First-principles data

Within B2GP-PLYP-D3(BJ)//ωB97X-D3(BJ), gaseous Ru(O)H (name: hydridooxoruthenium) (remark: not checked against measurements; spin-contaminated) is found to have an electron affinity (vertical) of 1.03 eV.
gaseous ReO3(NH2) (name: amidotrioxorhenium) was studied in ωB97M-V//ωB97X-D3(BJ) (remark: not checked against measurements; unsure, as CCSD(T) disagrees), where its electron affinity (vertical) equals 1.00 eV and its anion VDE equals 2.26 eV.
gaseous Ni(OH)(Me-amd) (name: (N,N'-dimethylacetamidinato)(hydroxo)nickel) was studied in ωB97M-V//ωB97X-D3(BJ) (remark: not checked against measurements; the double hybrid and the other functionals disagree), where its electron affinity (vertical) equals 0.44 eV, its adiabatic EA equals 0.87 eV and its anion VDE equals 1.18 eV.
Within ωB97M-V//ωB97X-D3(BJ), gaseous AlHI2 (name: hydridodiiodoaluminium) (remark: not checked against measurements) is found to have an electron affinity (vertical) of 0.29 eV, an adiabatic EA of 1.27 eV and an anion VDE of 2.19 eV.
Within ωB97M-V//ωB97X-D3(BJ), gaseous GeHI3 (name: triiodogermane) (remark: not checked against measurements; probably a little low, as the bonds to iodine come out too short) is found to have an electron affinity (vertical) of 1.07 eV and an anion VDE of 2.91 eV.
gaseous CClBr2I (name: dibromochloroiodomethane) was studied in r2SCAN-D4//ωB97X-D3(BJ) (remark: not checked against measurements), where its electron affinity (vertical) equals 1.20 eV, its adiabatic EA equals 2.13 eV and its anion VDE equals 2.79 eV.
Within r2SCAN-D4//ωB97X-D3(BJ), gaseous OsI3 (name: osmium triiodide) (remark: not checked against measurements; probably a little low, as the bonds to iodine come out too short) is found to have an electron affinity (vertical) of 2.52 eV and an anion VDE of 3.33 eV.
gaseous CrO2H2 (name: dihydridodioxochromium) was studied in B2GP-PLYP-D3(BJ)//ωB97X-D3(BJ) (remark: not checked against measurements; the double hybrid and the other functionals disagree), where its electron affinity (vertical) equals 1.67 eV.
Within B2GP-PLYP-D3(BJ)//ωB97X-D3(BJ), gaseous RuOBr2 (name: dibromooxoruthenium) (remark: not checked against measurements; a ground state's spin is unsure) is found to have an electron affinity (vertical) of 2.45 eV and an adiabatic EA of 2.79 eV.
Within ωB97M-V//ωB97X-D3(BJ), gaseous Cu(NH2)2 (name: diamidocopper) (remark: not checked against measurements; the double hybrid and the other functionals disagree) is found to have an electron affinity (vertical) of 1.38 eV, an adiabatic EA of 1.72 eV and an anion VDE of 2.49 eV.
Within B2GP-PLYP-D3(BJ)//ωB97X-D3(BJ), gaseous MnF2 (name: manganese difluoride) (remark: not checked against measurements; spin-contaminated) is found to have an electron affinity (vertical) of 0.90 eV, an adiabatic EA of 0.94 eV and an anion VDE of 0.97 eV.
Within r2SCAN-D4//ωB97X-D3(BJ), gaseous ZnI2 (name: zinc diiodide) (remark: not checked against measurements; probably a little low, as the bonds to iodine come out too short) is found to have an electron affinity (vertical) of 0.49 eV and an anion VDE of 2.42 eV.
gaseous RuOCl2 (name: dichlorooxoruthenium) was studied in B2GP-PLYP-D3(BJ)//ωB97X-D3(BJ) (remark: not checked against measurements; a ground state's spin is unsure), where its electron affinity (vertical) equals 2.40 eV and its adiabatic EA equals 2.77 eV.
gaseous AlF3 (name: aluminium trifluoride) was studied in B2GP-PLYP-D3(BJ)//ωB97X-D3(BJ) (remark: not checked against measurements), where its electron affinity (vertical) equals 0.16 eV, its adiabatic EA equals 0.92 eV and its anion VDE equals 2.12 eV.
gaseous IrO2I (name: iododioxoiridium) was studied in CCSD(T)//ωB97X-D3(BJ) (remark: not checked against measurements; probably a little low, as the bonds to iodine come out too short), where its electron affinity (vertical) equals 1.89 eV and its anion VDE equals 2.84 eV.
gaseous Ni(NMe2)2 (name: bis(dimethylamido)nickel) was studied in ωB97M-V//ωB97X-D3(BJ) (remark: not checked against measurements; a ground state's spin is unsure), where its electron affinity (vertical) equals 1.23 eV and its adiabatic EA equals 1.38 eV.
Within CCSD(T)//ωB97X-D3(BJ), gaseous ScI2 (name: scandium diiodide) (remark: not checked against measurements; not a one-electron transition, so may not be a spectrum's first strong band; probably a little low, as the bonds to iodine come out too short) is found to have an electron affinity (vertical) of 1.80 eV and an anion VDE of 1.79 eV.
gaseous RhOF2 (name: difluorooxorhodium) was studied in ωB97M-V//ωB97X-D3(BJ) (remark: not checked against measurements; spin-contaminated), where its electron affinity (vertical) equals 2.60 eV.
Within B2GP-PLYP-D3(BJ)//ωB97X-D3(BJ), gaseous SeI2 (name: selenium diiodide) (remark: not checked against measurements; probably a little low, as the bonds to iodine come out too short) is found to have an electron affinity (vertical) of 1.40 eV and an anion VDE of 3.27 eV.
gaseous FeCl2 (name: iron dichloride) was studied in B2GP-PLYP-D3(BJ)//ωB97X-D3(BJ) (remark: not checked against measurements; spin-contaminated), where its electron affinity (vertical) equals 1.92 eV, its adiabatic EA equals 1.92 eV and its anion VDE equals 1.97 eV.
gaseous Mo(NH2)3 (name: triamidomolybdenum) was studied in ωB97M-V//ωB97X-D3(BJ) (remark: not checked against measurements; spin-contaminated), where its electron affinity (vertical) equals 0.20 eV.
Within CCSD(T)//ωB97X-D3(BJ), gaseous (COF)2 (name: oxalyl fluoride) (remark: not checked against measurements) is found to have an electron affinity (vertical) of 0.63 eV and an anion VDE of 1.85 eV.
gaseous Ni(CO) (name: carbonylnickel) was studied in CCSD(T)//ωB97X-D3(BJ) (remark: not checked against measurements; spin-contaminated), where its electron affinity (vertical) equals 0.48 eV.
gaseous ScCl2 (name: scandium dichloride) was studied in B2GP-PLYP-D3(BJ)//ωB97X-D3(BJ) (remark: not checked against measurements; not a one-electron transition, so may not be a spectrum's first strong band), where its electron affinity (vertical) equals 1.62 eV and its anion VDE equals 1.62 eV.